First-principles data

Ti6Sc2N in P-3m1; PET-OMAD-S (machine-learned potential) (remark: without LO-TO splitting); ω_max(Γ) 555 1/cm
Y4IrNi3 in I4/mmm; GGA-PBEsol (remark: without LO-TO splitting); ω_max(Γ) 208 1/cm
HfTiMoCo in P4mm; PET-OMat-S (machine-learned potential) (remark: without LO-TO splitting); ω_max(Γ) 267 1/cm
PdTaF6 in Fm-3m; PET-MAD-S 1.6 (machine-learned potential) (remark: without LO-TO splitting); ω_max(Γ) 670 1/cm
Hf2TaNiSi4 in Pmm2; PET-OMat-S (machine-learned potential) (remark: without LO-TO splitting); ω_max(Γ) 380 1/cm
Ge4Sn2Te3Se3 in C2/m; PET-OMat-S (machine-learned potential) (remark: without LO-TO splitting); ω_max(Γ) 162 1/cm
Lu2AlNbO7 in Cm; GGA-PBEsol (remark: without LO-TO splitting); ω_max(Γ) 928 1/cm
InGa4P5 in Cm; GFN1-xTB (tight binding) (remark: without LO-TO splitting); ω_max(Γ) 350 1/cm